First-principles data

compound & symmetry & case & method & remark & result & observed \\
\hline
Sc2InGaN4 & Pmm2 & - & HSE03 & - & calculated energy band gap 2.50 eV & - \\
Pb6SeTe5 & #164 & Bi atom occupying a Pb lattice site (site 3 of 3), sublattice concentration 1/18 & PBEsol & - & ΔE_sub 0.87 eV & - \\
Ge5SiN8 & #6 & - & HSE06 & - & calculated largest spacing between adjacent energy levels near the Fermi level 4.129 eV; calculated gap between the highest occupied and lowest unoccupied levels 4.129 eV & - \\
D022 TaPd3 & I4/mmm & (100) surface, 5.9 Å film & PBE & - & average nearest-neighbor distance 2.696 angstrom; geometric slab thickness excluding atomic radii 4.024 angstrom; minimum atomic pair distance r_min 2.663 angstrom & - \\
(11-20) Ga2NAs surface & #160 & 5.4 Å thick film & PBE+D3(BJ) & - & work function Φ 4.38 eV & - \\
WTeO6 & P21 & - & r2SCAN & - & calculated energy band gap 0.97 eV & - \\
PtCoOSe & R3m & (11-20) surface, 7.9 Å film & PBE & - & average nearest-neighbor distance 2.032 angstrom; geometric slab thickness excluding atomic radii 6.822 angstrom; minimum atomic pair distance r_min 1.854 angstrom & - \\
(001) NbGe2 surface & #139 & 8.5 Å thick film & SevenNet-0 (machine-learned potential) & - & surface energy γ 0.71 J m-2 & - \\
InS & #194 & freestanding sheet, layer count 3 & PBE+D3(BJ) & - & average nearest-neighbor distance 2.529 angstrom; vertical height h between the lowest and highest atoms 21.34 angstrom; mean interlayer distance 8.085 angstrom & - \\
Sb2GaP2As & #8 & - & PBE+D3(BJ) & - & atomic volume 26.7 Å^3/atom & - \\
In3GaSe4 & #6 & - & MACE-MPA-0+D3(BJ) (machine-learned potential) & - & lowest optical phonon frequency at Γ (imaginary shown as negative) 18.05 cm-1 & - \\
Cs3RbPt2Cl12 & #115 & - & PBE & doubtful & harmonic average of the effective mass of holes over crystal directions 3.636 mₑ & - \\
Cd5Sn & R32 & neutral Cd vacancy (next to 10 Cd and 2 Sn), 24-atom cell & PBEsol & - & mean outward relaxation of the nearest neighbours around the defect -0.093 angstrom; largest atomic shift in the host crystal 0.316 angstrom & - \\
NbSi3C4 & P3m1 & - & PBEsol & doubtful: the average over energy may be far from the value at the Fermi level itself, and can even change the other way & density of states within about 0.4 eV of the Fermi energy 0.253 states/eV per atom & - \\
SnSi3CGe3 & Cm & (010) surface, 3.8 Å film & vdW-DF & doubtful: it includes the strain energy of another functional's geometry & surface energy γ 0.78 J m-2 & - \\
(111) antifluorite Rb2S surface & #225 & 18.1 Å thick film & PBE+D3 & - & ionisation energy 2.91 eV & - \\
B20 MnSi & P213 & (001) surface, 9.0 Å film & PBEsol & - & density of states within about 0.2 eV of the Fermi energy 0.569 states/eV per atom; spin polarization ratio near the Fermi energy -34.22 %; max. atomic spin moment ms 2.840 μB & - \\
ZrSnS2Se2 & #6 & freestanding sheet, layer count 2 & PBE+D3(BJ) & - & cleavage energy 0.38 J m-2 & - \\
rutile GeO2 & P42/mnm & neutral O vacancy, under -2% of biaxial strain in the (001) plane, 24-atom cell & PBE & - & calculated largest spacing between adjacent energy levels near the Fermi level 2.258 eV; calculated gap between the highest occupied and lowest unoccupied levels 2.258 eV & undoped GeO2 (rutile, P42/mnm): band gap 4.68 eV \\
(10-10) 4H-ZnSe surface & - & 6.9 Å thick film & HSE06@PBE & - & calculated energy band gap 2.60 eV & bulk ZnSe (sphalerite, F-43m): band gap 2.58 eV (at Γ) \\
Be3Cu & #12 & - & PBE+D3(BJ) & - & density of states within about 0.4 eV of the Fermi energy 0.144 states/eV per atom & - \\
GaAl6P7 & #8 & Ti atom occupying an Al lattice site (site 3 of 6), sublattice concentration 1/18 & HSE03 & doubtful & calculated largest spacing between adjacent energy levels near the Fermi level 1.589 eV & - \\
In3SbP2 & I-4m2 & - & r2SCAN & - & θD from elastic constants 257.9 K & - \\
AgI & #216 & - & WC & - & K0 37 GPa & bulk modulus 24.3 GPa (cubic ZnS type, mean cation polyhedral modulus, equals crystal's by symmetry) \\